Co2FeSi [#225], uniaxial [001] strain of -3.6% by MACE-MPA-0 (machine-learned potential) => lowest ω_opt(Γ) (< 0 if imaginary) 193.8 cm-1
Hg6In3Nb2Ta [#65], lattice fixed to that of TaNb2Au6In3 by HISS => calculated E_gap 0.00 eV
MoS4Zn [#13] by rVV10 => V/N 21.0 Å³ per atom
O4ScW [#65] by r²SCAN => lowest ω_opt(Γ) (< 0 if imaginary) 115.9 cm-1
ordered In0.8Ga0.2P0.4Sb0.6 [#160], biaxially strained by +2.4% in the (0001) plane by r²SCAN => V/N 31.1 Å³ per atom
Sr2InO4 [I4/mmm] by r²SCAN => D_calc 5.476 g/cm^3, mean nearest-neighbour distance 2.176 angstrom, a-axis length 4.116 angstrom, lattice parameter c 12.68 angstrom, avg. NN distance at the In site (6 neighbors) 2.085 angstrom
Sc2Se3 [#11] by PET-MAD-S 1.6+D3(BJ) (machine-learned potential) => V/N 24.1 Å³ per atom
AgInSe2 [#166] by rMS-RPBEl => N(E) within ~0.2 eV of E_F 0.302 states/eV per atom, average electron speed at the Fermi level 3.891 10⁵ m/s
ordered Ta0.5Nb0.5P [#25] by HSE12s => calculated E_gap 0.00 eV
Li2PTl [#225] by MACE-MPA-0 (machine-learned potential) => G_VRH 6.02 GPa, isotropic Young's modulus in the Voigt–Reuss–Hill (VRH) scheme 17.32 GPa, elastic stiffness constant C11 75.90 GPa, elastic stiffness constant C12 33.60 GPa, elastic stiffness constant C44 1.64 GPa, Poisson's ratio (Voigt–Reuss–Hill average) 0.440
BaPd [#194] by r²SCAN => V/N 31.1 Å³ per atom
Cd3Mg3Se2Te4 [#156], biaxially strained by -1% in the (0001) plane by r²SCAN => lattice strain Δd/d_0 of the (0001) planes 0.826 %
Pb4Cd2SnTe7 [R3m] by MACE-MPA-0 (machine-learned potential) => elastic stiffness constant C44 17.38 GPa, Poisson's ratio (Voigt–Reuss–Hill average) 0.336, longitudinal wave velocity of the polycrystalline aggregate 2.826 km/s, polycrystalline transverse sound velocity 1.405 km/s, θ_D^el 146.4 K
Al3As3BSb [#156] by HSE06 (remark: doubtful: differences from other cells or methods may come from unequal k-meshes, smearings or other settings; without LO-TO splitting) => highest Γ-point phonon frequency 591 cm-1
ordered NbTaSi0.25Ge0.75 [#38] by GGA-PBEsol (remark: without LO-TO splitting) => highest Γ-point phonon frequency 378 cm-1
AlAsPTl [#9] by r²SCAN => V/N 24.9 Å³ per atom